{"compound": "GaNbO₄ (gallium niobate)", "space_group": "C2/m, No. 12", "method": "r2SCAN", "number of 4s electrons per gallium atom in filled states": 0.5, "mean energy of the filled gallium 4s states measured from the valence band edge [eV]": -5.51, "number of 4p electrons per gallium atom in filled states": 0.7, "mean energy of the filled gallium 4p states measured from the valence band edge [eV]": -3.50, "number of 4d electrons per niobium atom in filled states": 2.5, "mean energy of the filled niobium 4d states measured from the valence band edge [eV]": -3.32}
{"compound": "anti-ThCr2Si2-type BiDy₂O₂", "method": "r2SCAN", "number of 5d electrons per dysprosium atom in filled states": 1.4, "E_F-referenced center of mass of the occupied Dy 5d partial DOS [eV]": -4.62, "number of 6s electrons per bismuth atom in filled states": 1.8, "E_F-referenced center of mass of the occupied Bi 6s partial DOS [eV]": -10.68, "number of 6p electrons per bismuth atom in filled states": 3.7, "E_F-referenced center of mass of the occupied Bi 6p partial DOS [eV]": -2.05}
{"compound": "Sr7Au5", "space_group": "C2/m", "method": "r2SCAN", "number of 5d electrons per gold atom in filled states": 9.9, "E_F-referenced center of mass of the occupied Au 5d partial DOS [eV]": -4.70}
{"compound": "U₂CoO₆", "space_group": "P321, No. 150", "method": "r2SCAN+U", "number of 2p electrons per oxygen atom in filled states": 4.7, "mean energy of the filled oxygen 2p states measured from the valence band edge [eV]": -3.07}
{"compound": "ZnMgTe₂", "space_group": "P3m1, No. 156", "method": "r2SCAN+rVV10", "number of 3d electrons per zinc atom in filled states": 10, "mean energy of the filled zinc 3d states measured from the valence band edge [eV]": -6.57, "number of 5s electrons per tellurium atom in filled states": 1.9, "mean energy of the filled tellurium 5s states measured from the valence band edge [eV]": -10.55, "number of 5p electrons per tellurium atom in filled states": 5.2, "mean energy of the filled tellurium 5p states measured from the valence band edge [eV]": -1.90}
{"compound": "Sn₂PdTi₈", "space_group": "C2/m, No. 12", "method": "r2SCAN", "number of 3d electrons per titanium atom in filled states": 2.9, "E_F-referenced center of mass of the occupied Ti 3d partial DOS [eV]": -1.32, "number of 4d electrons per palladium atom in filled states": 9.2, "E_F-referenced center of mass of the occupied Pd 4d partial DOS [eV]": -3.79, "number of 5s electrons per tin atom in filled states": 1.4, "E_F-referenced center of mass of the occupied Sn 5s partial DOS [eV]": -8.21}
{"compound": "Zn₃PtMg", "space_group": "Cmcm, No. 63", "method": "r2SCAN", "number of 5d electrons per platinum atom in filled states": 9.4, "E_F-referenced center of mass of the occupied Pt 5d partial DOS [eV]": -3.65, "number of 3d electrons per zinc atom in filled states": 10, "E_F-referenced center of mass of the occupied Zn 3d partial DOS [eV]": -7.65}
{"compound": "Y2Zr2O5Se2", "space_group": "I4/mmm", "method": "r2SCAN", "number of 4d electrons per yttrium atom in filled states": 1.4, "mean energy of the filled yttrium 4d states measured from the valence band edge [eV]": -3.23, "number of 4d electrons per zirconium atom in filled states": 1.8, "mean energy of the filled zirconium 4d states measured from the valence band edge [eV]": -5.22, "number of 2p electrons per oxygen atom in filled states": 4.9, "mean energy of the filled oxygen 2p states measured from the valence band edge [eV]": -4.39}
{"compound": "Ga₄PdIr₃Sr₂", "space_group": "P-4m2, No. 115", "method": "r2SCAN", "number of 4p electrons per gallium atom in filled states": 2.2, "E_F-referenced center of mass of the occupied Ga 4p partial DOS [eV]": -3.27}
{"compound": "Na2MgAlF7", "space_group": "Imma", "method": "r2SCAN", "number of 3p electrons per aluminum atom in filled states": 0.5, "mean energy of the filled aluminum 3p states measured from the valence band edge [eV]": -2.81, "number of 2p electrons per fluorine atom in filled states": 5.8, "mean energy of the filled fluorine 2p states measured from the valence band edge [eV]": -1.39}
{"compound": "HfZrCuZn", "space_group": "F-43m", "method": "r2SCAN", "number of 5d electrons per hafnium atom in filled states": 3.3, "E_F-referenced center of mass of the occupied Hf 5d partial DOS [eV]": -1.89, "number of 4d electrons per zirconium atom in filled states": 3.4, "E_F-referenced center of mass of the occupied Zr 4d partial DOS [eV]": -1.82, "number of 3d electrons per copper atom in filled states": 9.6, "E_F-referenced center of mass of the occupied Cu 3d partial DOS [eV]": -3.19}
{"compound": "CrGaNiO₄", "space_group": "P4₁22, No. 91", "method": "r2SCAN+U", "number of 3d electrons per chromium atom in filled states": 4.1, "mean energy of the filled chromium 3d states measured from the valence band edge [eV]": -2.13, "number of 2p electrons per oxygen atom in filled states": 5.1, "mean energy of the filled oxygen 2p states measured from the valence band edge [eV]": -3.53}
{"compound": "Zn₅Pd₄Sc", "space_group": "P4/mmm, No. 123", "method": "r2SCAN", "number of 3d electrons per scandium atom in filled states": 2.2, "E_F-referenced center of mass of the occupied Sc 3d partial DOS [eV]": -1.57, "number of 4d electrons per palladium atom in filled states": 9.6, "E_F-referenced center of mass of the occupied Pd 4d partial DOS [eV]": -3.25, "number of 3d electrons per zinc atom in filled states": 10, "E_F-referenced center of mass of the occupied Zn 3d partial DOS [eV]": -7.43}
{"compound": "InRh₆Y₅", "space_group": "Immm, No. 71", "method": "r2SCAN", "number of 5p electrons per indium atom in filled states": 2.1, "E_F-referenced center of mass of the occupied In 5p partial DOS [eV]": -3.23}
{"compound": "Al₈GaRh₂", "space_group": "C2/m, No. 12", "method": "r2SCAN", "number of 3p electrons per aluminum atom in filled states": 2.0, "E_F-referenced center of mass of the occupied Al 3p partial DOS [eV]": -4.29}
{"compound": "TaGaBr₆", "space_group": "C2/m, No. 12", "method": "r2SCAN+rVV10", "number of 4s electrons per gallium atom in filled states": 1.9, "mean energy of the filled gallium 4s states measured from the valence band edge [eV]": -3.65, "number of 4p electrons per gallium atom in filled states": 1.0, "number of 5d electrons per tantalum atom in filled states": 3.4, "number of 4p electrons per bromine atom in filled states": 5.2, "mean energy of the filled bromine 4p states measured from the valence band edge [eV]": -3.11}
{"compound": "W₂Hg₂O₇", "space_group": "P2/c, No. 13", "method": "r2SCAN", "number of 5d electrons per mercury atom in filled states": 9.9, "mean energy of the filled mercury 5d states measured from the valence band edge [eV]": -5.17, "number of 5d electrons per tungsten atom in filled states": 3.1, "mean energy of the filled tungsten 5d states measured from the valence band edge [eV]": -4.50, "number of 2p electrons per oxygen atom in filled states": 4.8, "mean energy of the filled oxygen 2p states measured from the valence band edge [eV]": -2.90}
{"compound": "Ir₆YB₅", "space_group": "C2/m, No. 12", "method": "r2SCAN", "number of 4d electrons per yttrium atom in filled states": 1.9, "E_F-referenced center of mass of the occupied Y 4d partial DOS [eV]": -3.65, "number of 5d electrons per iridium atom in filled states": 7.8, "E_F-referenced center of mass of the occupied Ir 5d partial DOS [eV]": -4.07, "number of 2p electrons per boron atom in filled states": 2.5, "E_F-referenced center of mass of the occupied B 2p partial DOS [eV]": -5.47}
{"compound": "FeMo₄Ta₅", "space_group": "P4/mmm, No. 123", "method": "r2SCAN", "number of 5d electrons per tantalum atom in filled states": 3.9, "E_F-referenced center of mass of the occupied Ta 5d partial DOS [eV]": -2.24, "number of 4d electrons per molybdenum atom in filled states": 5.3, "E_F-referenced center of mass of the occupied Mo 4d partial DOS [eV]": -2.09, "number of 3d electrons per iron atom in filled states": 6.8, "E_F-referenced center of mass of the occupied Fe 3d partial DOS [eV]": -2.14}
{"compound": "CaLa2SnO", "space_group": "P4/mmm", "method": "r2SCAN+rVV10", "number of 5p electrons per tin atom in filled states": 3.2, "E_F-referenced center of mass of the occupied Sn 5p partial DOS [eV]": -2.19, "number of 2p electrons per oxygen atom in filled states": 4.9, "E_F-referenced center of mass of the occupied O 2p partial DOS [eV]": -5.56}
{"compound": "Ta₅N₆", "space_group": "P6₃/mcm, No. 193", "method": "r2SCAN", "number of 5d electrons per tantalum atom in filled states": 3.2, "E_F-referenced center of mass of the occupied Ta 5d partial DOS [eV]": -5.09, "number of 2p electrons per nitrogen atom in filled states": 4.1, "E_F-referenced center of mass of the occupied N 2p partial DOS [eV]": -6.07}
{"compound": "Mn₃Hf₂Si", "space_group": "C2/m, No. 12", "method": "r2SCAN", "number of 5d electrons per hafnium atom in filled states": 3.2, "E_F-referenced center of mass of the occupied Hf 5d partial DOS [eV]": -2.04, "number of 3d electrons per manganese atom in filled states": 5.7, "E_F-referenced center of mass of the occupied Mn 3d partial DOS [eV]": -2.43, "number of 3p electrons per silicon atom in filled states": 3.1, "E_F-referenced center of mass of the occupied Si 3p partial DOS [eV]": -3.83}
{"compound": "Ca₆Ge₂O", "space_group": "P2₁/c, No. 14", "method": "r2SCAN", "number of 4s electrons per germanium atom in filled states": 1.7, "mean energy of the filled germanium 4s states measured from the valence band edge [eV]": -7.82, "number of 4p electrons per germanium atom in filled states": 4.5, "mean energy of the filled germanium 4p states measured from the valence band edge [eV]": -1.53, "number of 2p electrons per oxygen atom in filled states": 5.4, "mean energy of the filled oxygen 2p states measured from the valence band edge [eV]": -5.03}
{"compound": "Au₄Ag₂Pd₃", "space_group": "C2/m, No. 12", "method": "r2SCAN", "number of 4d electrons per palladium atom in filled states": 9.5, "E_F-referenced center of mass of the occupied Pd 4d partial DOS [eV]": -2.10, "number of 4d electrons per silver atom in filled states": 9.8, "E_F-referenced center of mass of the occupied Ag 4d partial DOS [eV]": -4.40, "number of 5d electrons per gold atom in filled states": 9.8, "E_F-referenced center of mass of the occupied Au 5d partial DOS [eV]": -4.12}
{"compound": "Zn₈Mg₃Y", "space_group": "R3m, No. 160", "method": "r2SCAN", "number of 4d electrons per yttrium atom in filled states": 3.1, "E_F-referenced center of mass of the occupied Y 4d partial DOS [eV]": -2.21, "number of 3d electrons per zinc atom in filled states": 10, "E_F-referenced center of mass of the occupied Zn 3d partial DOS [eV]": -7.82}
{"compound": "SnGeTe₂", "space_group": "Pm, No. 6", "method": "r2SCAN+rVV10", "number of 5s electrons per tin atom in filled states": 1.8, "mean energy of the filled tin 5s states measured from the valence band edge [eV]": -6.58, "number of 5p electrons per tin atom in filled states": 2.0, "number of 4s electrons per germanium atom in filled states": 1.9, "mean energy of the filled germanium 4s states measured from the valence band edge [eV]": -7.85, "number of 4p electrons per germanium atom in filled states": 2.2}
{"compound": "YBaLiO₃", "space_group": "Cmcm, No. 63", "method": "r2SCAN", "number of 5p electrons per barium atom in filled states": 5.9, "mean energy of the filled barium 5p states measured from the valence band edge [eV]": -10.81, "number of 4d electrons per yttrium atom in filled states": 1.3, "mean energy of the filled yttrium 4d states measured from the valence band edge [eV]": -1.78, "number of 2p electrons per oxygen atom in filled states": 5.2, "mean energy of the filled oxygen 2p states measured from the valence band edge [eV]": -1.22}
{"compound": "Ir₄RhY₂Ge₃", "space_group": "P-4m2, No. 115", "method": "r2SCAN", "number of 4d electrons per yttrium atom in filled states": 2.0, "E_F-referenced center of mass of the occupied Y 4d partial DOS [eV]": -2.88, "number of 4d electrons per rhodium atom in filled states": 8.2, "E_F-referenced center of mass of the occupied Rh 4d partial DOS [eV]": -3.05, "number of 5d electrons per iridium atom in filled states": 8.1, "E_F-referenced center of mass of the occupied Ir 5d partial DOS [eV]": -3.20}
{"compound": "MgSrBaSb₂", "space_group": "Cmc2₁, No. 36", "method": "r2SCAN+rVV10", "number of 5p electrons per barium atom in filled states": 6.0, "mean energy of the filled barium 5p states measured from the valence band edge [eV]": -13.65, "number of 5s electrons per antimony atom in filled states": 1.8, "mean energy of the filled antimony 5s states measured from the valence band edge [eV]": -8.42, "number of 5p electrons per antimony atom in filled states": 4.9, "mean energy of the filled antimony 5p states measured from the valence band edge [eV]": -1.49}
{"compound": "Al₂AgTa", "space_group": "P4/mmm, No. 123", "method": "r2SCAN", "number of 5d electrons per tantalum atom in filled states": 4.2, "E_F-referenced center of mass of the occupied Ta 5d partial DOS [eV]": -2.70, "number of 4d electrons per silver atom in filled states": 9.7, "E_F-referenced center of mass of the occupied Ag 4d partial DOS [eV]": -6.12, "number of 3p electrons per aluminum atom in filled states": 2.4, "E_F-referenced center of mass of the occupied Al 3p partial DOS [eV]": -4.09}
{"compound": "Ni₅Sc₆Ge", "space_group": "Cmmm, No. 65", "method": "r2SCAN", "number of 4p electrons per germanium atom in filled states": 3.4, "E_F-referenced center of mass of the occupied Ge 4p partial DOS [eV]": -2.97}
{"compound": "CeNa₃Sb₃Se₈", "space_group": "R-3m, No. 166", "method": "r2SCAN+rVV10", "number of 5d electrons per cerium atom in filled states": 2.2, "number of 4f electrons per cerium atom in filled states": 1.0, "mean energy of the filled cerium 4f states measured from the valence band edge [eV]": -0.90, "number of 5s electrons per antimony atom in filled states": 1.9, "mean energy of the filled antimony 5s states measured from the valence band edge [eV]": -7.95, "number of 5p electrons per antimony atom in filled states": 2.3}